{"formula": "Mn2Ir4TlAl", "sg": "No. 123", "xc": "PBEsol", "remark": "not the ground state", "energy of formation [eV per atom]": -0.16}
{"formula": "Tl4MoS4", "sg": "No. 215", "xc": "LDA", "energy of formation [eV per atom]": -0.32}
{"formula": "Sc6Bi2P", "sg": "No. 189", "xc": "SCAN+rVV10", "energy of formation [eV per atom]": -0.86}
{"formula": "NbFeSb", "sg": "No. 186", "xc": "PBEsol", "energy of formation [eV per atom]": -0.21}
{"formula": "Cd6STeSe4", "sg": "C2/m", "xc": "optPBE-vdW", "remark": "doubtful: it includes the strain energy of another functional's geometry", "energy of formation [eV per atom]": -0.47}
{"formula": "Ga2AlN3", "sg": "No. 8", "case": "Cm order with 44% unlike pairs", "xc": "r2SCAN+rVV10", "remark": "doubtful: it includes the strain energy of another functional's geometry", "energy of formation [eV per atom]": -1.07}
{"formula": "MnFe5PtPd", "sg": "No. 38", "xc": "WC", "remark": "doubtful: it includes the strain energy of another functional's geometry", "energy of formation [eV per atom]": 0.07}
{"formula": "TiNbAlC", "sg": "No. 164", "xc": "optB88-vdW", "remark": "doubtful: it includes the strain energy of another functional's geometry", "energy of formation [eV per atom]": -0.66}
{"formula": "ZnHg3STe3", "sg": "No. 25", "xc": "WC", "remark": "doubtful: it includes the strain energy of another functional's geometry", "energy of formation [eV per atom]": -0.23}
{"formula": "CSe2", "sg": "No. 205", "xc": "vdW-DF-C09", "remark": "doubtful: it includes the strain energy of another functional's geometry", "energy of formation [eV per atom]": 1.47}
{"formula": "Ge2SnSiO8", "sg": "No. 47", "xc": "PBEsol", "energy of formation [eV per atom]": -1.92}
{"formula": "K3TaSeTe3", "sg": "No. 160", "xc": "PBEsol", "energy of formation [eV per atom]": -0.80}
{"formula": "TiGeO4", "sg": "No. 119", "xc": "PBEsol", "energy of formation [eV per atom]": -2.39}
{"formula": "C34H54S2", "sg": "No. 2", "xc": "LDA", "remark": "doubtful: it includes the strain energy of another functional's geometry", "energy of formation [eV per atom]": -0.23}
{"formula": "SnPtS4", "sg": "P2/m", "xc": "r2SCAN+rVV10", "energy of formation [eV per atom]": -0.58}
{"formula": "CsAlSe2", "sg": "C2/c", "xc": "SevenNet-l3i5 (machine-learned potential)", "energy of formation [eV per atom]": -1.22}
{"formula": "FeIr2Ge", "sg": "Fm-3m", "xc": "LDA", "remark": "doubtful: it includes the strain energy of another functional's geometry", "energy of formation [eV per atom]": 0.07}
{"formula": "TaCu2", "sg": "No. 227", "xc": "LDA", "remark": "doubtful: it includes the strain energy of another functional's geometry", "energy of formation [eV per atom]": 0.14}
{"formula": "Ti4Ru3Al", "sg": "No. 47", "xc": "TPSS", "remark": "doubtful: it includes the strain energy of another functional's geometry", "energy of formation [eV per atom]": -0.64}
{"formula": "Ce2FeNiN", "sg": "No. 123", "xc": "PBEsol", "energy of formation [eV per atom]": -0.57}
{"formula": "Hf4C2TeSe", "sg": "P-6m2", "xc": "SevenNet-l3i5 (machine-learned potential)", "energy of formation [eV per atom]": -1.02}
{"formula": "CaLaRu4Ge4", "sg": "No. 123", "xc": "r²SCAN", "remark": "doubtful: it includes the strain energy of another functional's geometry", "energy of formation [eV per atom]": -0.65}
{"formula": "Sc5GeS4", "sg": "No. 87", "xc": "r²SCAN", "energy of formation [eV per atom]": -1.92}
{"formula": "NbTiSn2Se8", "sg": "No. 12", "xc": "r²SCAN", "energy of formation [eV per atom]": -0.72}